Computed values

| compound | space group | system | method | remark | interaction energy of the pair (negative for attraction) [eV] |
|---|---|---|---|---|---|
| Ge6Si9Sb | P1 | middle pair | r²SCAN+SOC | doubtful: it includes the strain energy of another functional's geometry | 0.306 |